Computed values

hexagonal Y-Sc-Cu compound Y2ScCu15 (P6/mmm) was studied in DFT-r2SCAN, where its bulk modulus B equals 127 GPa.
cubic TaFeAs (tantalum iron arsenide) (F-43m) was studied in DFT-HSE06, where its calculated minimum direct band gap equals 2.56 eV.
Within r2SCAN+U, orthorhombic sodium cuprate(III) (Cmcm) is found to have a crystal density of 3.82 g/cc and an E_hull (compound itself excluded from the hull) of 12 meV per atom.
Within r2SCAN+rVV10, a (0001) slab of trigonal Sc2Cd2O (scandium cadmium oxide) (P-3m1) is found to have a workfunction of 4.1 eV.
Within DFT-r2SCAN, tetragonal O6 Rb1 Sb1 U1 (P41) is found to have a bulk modulus B of 80 GPa.
Cd2TiNbO6 (R-3) was studied in DFT-HSE06, where its E_f equals -2.3 eV/atom.
Within DFT-HSE06, orthorhombic H2 I4 Zn3 (Fdd2) is found to have a calculated minimum direct band gap of 4.35 eV, a calculated band gap with SOC of 4.17 eV, a crystal density of 3.49 g/cc and an E_hull (compound itself excluded from the hull) of 23 meV per atom.
Within r2SCAN+rVV10, cubic antiperovskite Ba3SnO(210) surface is found to have a workfunction of 2.4 eV.
orthorhombic S2 Sb1 Sc4 (Cmcm) was studied in DFT-r2SCAN, where its magnetization M equals 0.0 μB per atom.
hexagonal Ti2NbHgB4 (titanium niobium mercury boride) (P-6m2) was studied in DFT-r2SCAN, where its magnetization M equals 0.0 μB per atom.
Within DFT-r2SCAN, orthorhombic Mn-Ru-Sn compound MnRuSn (Cmcm) is found to have a magnetization M of 0.0 μB per atom.
Li4Ti4Ni5Ge5 (I-4) was studied in DFT-r2SCAN, where its shear modulus G equals 82 GPa and its Young modulus equals 204 GPa.